Within r2SCAN ΔSCF on r2SCAN+rVV10 geometries, a surface Si atom (bonded to 3 N, and to N of the adsorbate; 0.3 Å below the adsorbate-free surface's top heavy atom) beside intact adsorbed N2H4 on pristine (0001) facet of β-phase Si<sub>3</sub>N<sub>4</sub> (areal coverage of 0.67 per square nanometer) (remark: its lab check passed, but had no case like this; the surface is metastable, as it has a lower form) is found to have an E<sub>B</sub>(Si 2p3/2) (adsorbate-free surface E<sub>vac</sub> = 0, calibrated to one experimental line) of 106.82 eV, a ΔBE(Si 2p3/2) vs. the substrate peak of 0.01 eV, a Si 2p3/2 BE shift from the substrate line (initial-state part only) of -0.07 eV and a final-state (screening) contribution to the Si 2p3/2 binding energy shift from the substrate line of 0.08 eV.

Within r2SCAN ΔSCF on r2SCAN+rVV10 geometries, a surface Si atom (bonded to Si and 2 Ge, and to C of the adsorbate; 0.4 Å below the adsorbate-free surface's top heavy atom) beside reacted AlMe2Cl (split into CH3AlCl (on Ge and Si) and CH3 (on Si)) on bare Si0.5Ge0.5(100), with buckled dimers (p(2×2)) (coverage 0.82 per nm²) (remark: its lab check passed, but had no case like this; one random arrangement of the alloy; other products may be lower) is found to have an E<sub>B</sub>(Si 2p3/2) (adsorbate-free surface E<sub>vac</sub> = 0, calibrated to one experimental line) of 104.43 eV, a ΔBE(Si 2p3/2) vs. the substrate peak of 0.22 eV, a Si 2p3/2 BE shift from the substrate line (initial-state part only) of 0.01 eV and a final-state (screening) contribution to the Si 2p3/2 binding energy shift from the substrate line of 0.21 eV.

A Si atom (in H5Si2; bonded to 3 H and Si) of reacted Si2H6 (split into H5Si2 (on Hf and O) and H (on Hf)) on HfO<sub>2</sub>(001) (monoclinic, clean surface) (areal coverage of 0.95 per square nanometer) was studied in r2SCAN ΔSCF on r2SCAN+rVV10 geometries (remark: its lab check passed, but had no case like this; the surface is metastable, as it has a lower form; other products may be lower), where its E<sub>B</sub>(Si 2p3/2) (adsorbate-free surface E<sub>vac</sub> = 0, calibrated to one experimental line) equals 106.05 eV.

Within HSE06 ΔSCF on r2SCAN+rVV10 geometries, a Si atom (in a molecule with no bond to the surface; bonded to 2 O and 2 C) of intact adsorbed SiMe2(OMe)2 on (101) surface of α-cristobalite SiO<sub>2</sub> with a single-silanol density of 4.9 nm⁻² (areal coverage of 0.61 per square nanometer) (remark: its lab check passed, but had no case like this) is found to have an E<sub>B</sub>(Si 2p3/2) (adsorbate-free surface E<sub>vac</sub> = 0, calibrated to one experimental line) of 107.42 eV and a ΔBE(Si 2p3/2) vs. the substrate peak of -1.27 eV.

Within PBEsol ΔSCF on r2SCAN+rVV10 geometries, a surface Si atom (bonded to F and 2 Si, and to O of the adsorbate; 1.4 Å below the adsorbate-free surface's top heavy atom) beside reacted hexafluoroacetylacetone (enol) (inserted into a surface Si-Si bond) on silicon (100) surface in the 2×1 reconstruction with one fluorine atom bonded to each dimer atom (areal coverage of 0.85 per square nanometer) (remark: its lab check passed, but had no case like this; other products may be lower) is found to have an E<sub>B</sub>(Si 2p3/2) (adsorbate-free surface E<sub>vac</sub> = 0, calibrated to one experimental line) of 107.50 eV and a ΔBE(Si 2p3/2) vs. the substrate peak of 1.87 eV.

A Si atom (bonded to 3 H and N) of intact adsorbed SiH3(NMe2) on bare CoSi2(111), ending in a Si-Co-Si trilayer (coverage 0.91 per nm²) was studied in PBEsol ΔSCF on r2SCAN+rVV10 geometries (remark: its lab check passed, but had no case like this; at best metastable, as a reacted form is lower), where its E<sub>B</sub>(Si 2p3/2) (E<sub>F</sub> = 0, calibrated to one experimental line) equals 101.20 eV and its ΔBE(Si 2p3/2) vs. the substrate peak equals 1.63 eV.